Calculated properties

rSCAN gives rock-salt GaTe (Fm-3m) (+4.5% shear strain between [001] and [110]) a density of electronic states g(E) within roughly 0.2 eV on either side of the Fermi level of 0.407 states/eV per atom, a Fermi-surface average of vF of 11.00 10⁵ m/s, a strain energy per atom of 3.918 meV/atom and a τ_shear of 1.250 GPa.

rVV10 predicts that ZrSnS2Te2 (P3m1, No. 156) (uniaxially strained by +0.75% along [11-20]) has a density of electronic states g(E) within roughly 0.2 eV on either side of the Fermi level of 0.279 states/eV per atom, a strain energy per atom of 0.327 meV/atom and a uniaxial normal stress (compression negative) of 0.432 GPa.

rev-vdW-DF2 gives ZrTi5Ga2N2 (Amm2, No. 38) a density of electronic states g(E) within roughly 0.2 eV on either side of the Fermi level of 0.627 states/eV per atom.

LDA gives Hf2AuNi (Amm2, No. 38) a density of electronic states g(E) within roughly 0.2 eV on either side of the Fermi level of 0.980 states/eV per atom and a Fermi-surface average of vF of 2.391 10⁵ m/s.

HSE06 predicts that NiIn4 (Pm-3m, No. 221) has a density of electronic states g(E) within roughly 0.2 eV on either side of the Fermi level of 0.420 states/eV per atom.

PBEsol predicts that KRuO3 (P4/mmm) has a density of electronic states g(E) within roughly 0.2 eV on either side of the Fermi level of 0.753 states/eV per atom, a Drude plasma energy ħω_p averaged over directions of 5.190 eV, a Drude ħω_p (ab-plane component) of 5.202 eV, an ωp ∥ c of 5.166 eV, a ⟨ρλ⟩ (orientational average) of 7.641 10⁻¹⁶ Ω m² and a (ρλ)_ab of 7.653 10⁻¹⁶ Ω m².

HSE03 gives WRu3 (Pm-3m) a density of electronic states g(E) within roughly 0.2 eV on either side of the Fermi level of 0.747 states/eV per atom and a Fermi-surface average of vF of 5.632 10⁵ m/s.

HSE06 predicts that Zr2CrAu (Fm-3m, No. 225) (lattice parameters set to Zr2MoAu values) has a density of electronic states g(E) within roughly 0.2 eV on either side of the Fermi level of 0.689 states/eV per atom, a spin polarization near the Fermi level of -15.13 % and a largest local magnetic moment (spin contribution) of 3.978 μB.

r²SCAN predicts that MnP-type platinum monogermanide (Pnma, No. 62) (+0.75% (100) biaxial strain) has a density of electronic states g(E) within roughly 0.2 eV on either side of the Fermi level of 0.248 states/eV per atom, a strain energy per atom of 1.163 meV/atom and an average in-plane stress (tensile positive) of 1.541 GPa.

PBEsol predicts that ordered Sn0.25Si0.25Ge0.5 (R3m, No. 160) (at 2 GPa) has a density of electronic states g(E) within roughly 0.2 eV on either side of the Fermi level of 0.060 states/eV per atom.

MS2 gives TiAg2 (P6/mmm, No. 191) a density of electronic states g(E) within roughly 0.2 eV on either side of the Fermi level of 0.785 states/eV per atom and a Fermi-surface average of vF of 4.054 10⁵ m/s.

r²SCAN predicts that In4BiSb2Se (I-42m, No. 121) (under biaxial strain of +2% in the (100) plane, other dimensions fixed) has a density of electronic states g(E) within roughly 0.2 eV on either side of the Fermi level of 0.260 states/eV per atom, a strain energy per atom of 7.160 meV/atom and an average in-plane stress (tensile positive) of 1.522 GPa.

WC gives Na2CdF6 (Fm-3m) (remark: doubtful: a missing or small moment may come from starting with too little spin, or none) a density of electronic states g(E) within roughly 0.2 eV on either side of the Fermi level of 0.786 states/eV per atom.

r²SCAN predicts that LuZr2N3 (P-3m1, No. 164) has a density of electronic states g(E) within roughly 0.2 eV on either side of the Fermi level of 0.248 states/eV per atom, a modulus of rigidity (Hill average) of 163.6 GPa, an E_Hill of 398.9 GPa, a single-crystal elastic constant C11 of 444.3 GPa, a single-crystal elastic constant C12 of 124.0 GPa and a single-crystal elastic constant C13 of 138.5 GPa.

PBEsol predicts that Hf2TiN (Immm) has a density of electronic states g(E) within roughly 0.2 eV on either side of the Fermi level of 0.602 states/eV per atom, a Fermi-surface average of vF of 3.350 10⁵ m/s, a modulus of rigidity (Hill average) of 85.10 GPa, an E_Hill of 217.9 GPa, a Drude plasma energy ħω_p averaged over directions of 3.717 eV and a ⟨ρλ⟩ (orientational average) of 14.72 10⁻¹⁶ Ω m².

HISS predicts that Ca3Zn (Pm-3m) has a density of electronic states g(E) within roughly 0.2 eV on either side of the Fermi level of 0.762 states/eV per atom.